Simulation summary

- Ba2CoCuN (space group P4/mmm): PBEsol+DMFT largest lasting moment of a d shell in the paramagnet 0.923 μB, largest instantaneous moment of a d shell 1.727 μB, mass enhancement of the quasiparticles 2.266
- Pb5Se4Te (space group I4/m): r2SCAN meta-GGA bulk modulus 49 GPa
- Mo4Ta2C3 (space group No. 12): GGA-PBEsol volume 12.7 Å³ per atom
- indium disilicate (space group No. 227): GLLB-SC electron effective mass 0.35 electron masses
- Cu3Ti (space group No. 221): HISS theoretical band gap 0.00 eV
- Hf3C2Sb (space group P63/mmc), +1.5% biaxial strain in the (0001) plane: GGA-PBEsol density of states within about 0.4 eV of the Fermi level 0.350 states/eV per atom, energy relative to the unstrained cell 7.158 meV/atom, mean in-plane stress, positive in tension 4.921 GPa
- Ba3La6CoCu2 (space group P-31m): r2SCAN meta-GGA formation energy 0.07 eV per atom
- C8H28F6N2O4V2 (space group No. 2), at 1 GPa: PET-OMat-S+D3(BJ) (machine-learned potential) (remark: without LO-TO splitting) highest zone-center phonon 3163 cm⁻¹
- CoIrRu4Si2 (space group No. 115): GGA-PBEsol (remark: without LO-TO splitting) highest zone-center phonon 338 cm⁻¹
- ordered Zn0.75Hg0.25S0.75Se0.25 (space group No. 38): GGA-PBEsol lowest optical phonon at the zone centre (negative if imaginary) 32.52 cm⁻¹
- ordered PbSi0.6Ge0.4 (space group No. 8): HSE06 hybrid DFT theoretical band gap 0.00 eV
- manganese ditelluride (space group No. 166), -1.6% isotropic strain within the (0001) plane: rMS-RPBEl density of states within about 0.2 eV of the Fermi level 0.460 states/eV per atom, spin polarisation near the Fermi level 52.86 %, largest spin moment on one atom 3.322 μB; vs experiment: unstrained MnTe2 (pyrite, Pa-3): ordered moment 5 μB (for Mn)